Calculated properties

Calculations on the [Te(OH)6] species in an aqueous medium (oct., spin mult. 1) with ωB97M-V/SMD//B3LYP-D4 with no outer waters yield a smallest Wiberg bond order among the Te–OH bonds of 0.60 and a maximum Te–OH Wiberg bond index of 0.62.

With PBEsol on HSE06 geometries, we obtain for the mean line of the regular In atoms inside the amorphous InGa3Zn2O8 in a stack of amorphous HfO2/amorphous InGa3Zn2O8 heterostructure (remark: one small model of the interface) a σ of the initial-state In 3d core-level shifts over atoms of 0.11 eV.

Calculations on Al replacing O (Al_{O}) in IrO2 in P42/mnm (rich limits from the elemental reference phases or the onset of spontaneous vacancy formation, neglecting secondary compound phases) with PBEsol on r²SCAN geometries (remark: not checked against measurements) yield a solution energy of Al under Ir-rich conditions, relative to bulk Al of 1.22 eV and a solution energy of Al under O-rich conditions, relative to bulk Al of 2.55 eV.

Calculations on a 2-atom Mo cluster on bare RuAl(110) (lowest form found, unreacted with the surface) with r²SCAN+rVV10 (remark: this method missed its lab check; the program warned about an electronic state; the slab's magnetism may be an artefact) yield an average adatom–adatom binding energy per atom of the cluster, isolated-adatom reference (positive = attractive) of 0.07 eV, an E_detach (one atom to an isolated adatom) of 0.13 eV, a per-atom energy with the bulk metal as zero of 1.40 eV and an average energy per atom needed to remove all atoms of the cluster from the surface to vacuum as free atoms of 4.58 eV.

With DFT-r2SCAN, we obtain for CuBi in Pmma (r2SCAN structure, axes b < a < c) (remark: without dispersion, so weakly bound layers or chains may lie too far apart) a ballistic conductance per unit area across the (001) plane of 0.124 ×10¹⁵ S/m², a ballistic conductance per unit area across the (100) plane of 0.520 ×10¹⁵ S/m², a ballistic conductance per unit area across the (010) plane of 0.422 ×10¹⁵ S/m², a ballistic conductance per unit area across the (110) plane of 0.461 ×10¹⁵ S/m², a ballistic conductance per unit area across the (101) plane of 0.452 ×10¹⁵ S/m² and a ballistic conductance per unit area across the (011) plane of 0.387 ×10¹⁵ S/m².

With r²SCAN-D4/SMD//B3LYP-D4 with no outer waters, we obtain for the aqueous conversion of [WO2(C2HO4)(C2H2O4)(OH)(H2O)] (distorted octahedral, singlet, ligand bound by 2 carboxyl O, protonated at carboxyl O ×3) to [WO2(C2HO4)2(H2O)] (octahedral, singlet, ligand bound by 3 carboxyl O, protonated at carboxyl O ×2) (balanced by liquid water; ligand, in any protonation state: oxalate) (remark: not checked against measurements) a standard Gibbs free energy change at 25 °C of -1.2 kJ/mol.

Calculations on Zn–Cl bond scission of ZnCl* to Zn* + Cl* over Mo(110) with optB88-vdW//rev-vdW-DF2 (remark: the same calculation in rev-vdW-DF2 missed its lab check) yield an activation energy (Ea) relative to the adsorbed reactant state of 0.06 eV.

Calculations on the reaction Hf(NMe2)4 → HfC8H24N4(H2)* (in which the surface's O-H bond parts, with what it took from the surface in brackets; Hf(NMe2)4 = tetrakis(dimethylamido)hafnium) at a full inhibitor layer of (dimethylamino)trimethylsilane (bound by SiMe3(NMe2) + H* → SiC3H9* + C2H7N; 2.7 per nm²), less one molecule per cell, on native oxide of tungsten, modeled as amorphous WO3 with 4.1 OH per nm² (cell footprint 1.46 nm², gas pressure set to 10 Pa) with transition-state theory on optB88-vdW//r²SCAN+rVV10 (remark: not checked against measurements; an unconfirmed saddle; one patch of a glass that a learned potential made; the product can fall back, so it assumes a further step that takes 1 s; with estimated vibrations) yield a log10 of the net turnover frequency in s⁻¹ at 150 °C, neglecting competing reactions of -11.5, a log10 of the net turnover frequency in s⁻¹ at 250 °C, neglecting competing reactions of -12.9 and a log10 of the net turnover frequency in s⁻¹ at 350 °C, neglecting competing reactions of -13.8.